DFT results

r2SCAN meta-GGA predicts that Ag3CrO4F (P-43m) has an electron Frohlich coupling of 3.00, an electron polaron binding of 108 meV, an electron polaron mass of 4.8 m_e, a hole Frohlich coupling of 2.20, a hole polaron binding of 79 meV and a hole polaron mass of 2.1 m_e.
r2SCAN + SOC predicts that bismuth magnesium platinum oxide (Bi2MgPtO6) (P21/c, No. 14) has a undoped Seebeck coefficient with scattering by density of states (900 K) of -900 μV/K.
r2SCAN meta-GGA gives fergusonite NbO4Pr a formation energy of -3.38 eV per atom.
HSE06 + SOC predicts that electrons in monoclinic NaSbS2 (C2/c) has a Seebeck coefficient at 600 K (doping 1e+18 per cm³) of -658 μV/K, a Seebeck coefficient at 600 K (doping 1e+19 per cm³) of -460 μV/K, a Seebeck coefficient at 600 K (doping 1e+20 per cm³) of -267 μV/K and a Seebeck coefficient at 600 K (doping 1e+21 per cm³) of -97 μV/K.
HSE06 + SOC predicts that mobile electrons in hafnium platinum germanide (HfPtGe) (Pnma, No. 62) has a Seebeck coefficient at 900 K (doping 1e+18 per cm³) of -21 μV/K, a Seebeck coefficient at 900 K (doping 1e+19 per cm³) of -23 μV/K, a Seebeck coefficient at 900 K (doping 1e+20 per cm³) of -40 μV/K and a Seebeck coefficient at 900 K (doping 1e+21 per cm³) of -61 μV/K.
r2SCAN meta-GGA predicts that MgBeS2 (Cm) (remark: signs depend on the cell's orientation) has a piezoelectric stress coefficient (e11) of 0.25 C/m², a piezoelectric stress coefficient (e12) of 0.01 C/m², a piezoelectric stress coefficient (e13) of -0.16 C/m², a piezoelectric stress coefficient (e15) of 0.06 C/m², a piezoelectric stress coefficient (e24) of -0.24 C/m² and a piezoelectric stress coefficient (e26) of 0.00 C/m².
r2SCAN meta-GGA predicts that BCNiY (P4/nmm, No. 129) has a plasma energy of 3.4 eV, a root mean square Fermi speed of 0.58 ×10⁶ m/s, a coupling weighted logarithmic mean phonon energy of 35 meV, a coupling weighted root mean square phonon energy of 49 meV, a lambda times mean square phonon energy of 470 meV² and a phonon energy below which half of lambda lies of 49 meV.
r2SCAN + SOC gives hole carriers in B2BaGeSe6 (P1, No. 1) a Seebeck coefficient at 300 K (doping 1e+18 per cm³) of 577 μV/K, a Seebeck coefficient at 300 K (doping 1e+19 per cm³) of 384 μV/K, a Seebeck coefficient at 300 K (doping 1e+20 per cm³) of 216 μV/K and a Seebeck coefficient at 300 K (doping 1e+21 per cm³) of 91 μV/K.
r2SCAN meta-GGA predicts that EuSnSbO6 (P312) has a vibrational free energy (50 K) of 67 meV/atom, a vibrational free energy (100 K) of 65 meV/atom, a vibrational free energy (200 K) of 56 meV/atom, a vibrational free energy (298 K) of 39 meV/atom, a vibrational free energy (600 K) of -47 meV/atom and a vibrational free energy (1000 K) of -217 meV/atom.
r2SCAN meta-GGA gives monoclinic HfO2 (P21/c, No. 14) a rms displacement along one axis at 0 K (Hf) of 0.026 Å and a rms displacement along one axis at 0 K (O) of 0.052 Å.
r2SCAN meta-GGA predicts that the Ti-Ni-Bi compound Ti3Ni4Bi4 (I-42m, No. 121) (temperature: 600 K) has a lattice thermal conductivity of 3.7 W/(m K), an isotopically pure lattice thermal conductivity of 3.8 W/(m K), a lattice thermal conductivity in 100 nm grains of 2.4 W/(m K), a lattice thermal diffusivity of 1.8 mm²/s, an isochoric heat capacity of 2.08 MJ/(m³ K) and a heat capacity weighted anharmonic linewidth percent of frequency of 1.1.
HSE06 hybrid DFT gives AgO6PtTe (C2/c, No. 15) an electronic permittivity of 6.88, a refractive index of 2.62, a birefringence of 0.538, a reflectance below the gap of 0.201 and an electronic polarisability of 17.9 Å³ per formula unit.